Computed values

At the r2SCAN+rVV10 level, the (210) surface of magnesium cadmium selenide (MgCd$_{3}$Se$_{4}$) (space group Pmn2$_{1}$) shows a surface energy σ of 0.5 J m-2.